{"formula": "Gd4MgMnCr2O12", "sg": "#2", "case": "couplings: orders-hse06, transition: Curie, tesla: 5", "xc": "classical Monte Carlo in a field (on HSE06's couplings and r2SCAN+U's moments)", "maximum magnetic entropy change for a field change of 5 T [J/(kg K)]": 15.7, "maximum magnetocaloric entropy change per unit volume at 5 T [mJ/(cm³ K)]": 118}
{"formula": "pyrochlore Gd2Mn2O7", "case": "couplings: orders-hse06, transition: Curie, tesla: 5", "xc": "classical Monte Carlo in a field (on HSE06's couplings and r2SCAN+U's moments)", "maximum magnetic entropy change for a field change of 5 T [J/(kg K)]": 14.1, "maximum magnetocaloric entropy change per unit volume at 5 T [mJ/(cm³ K)]": 100}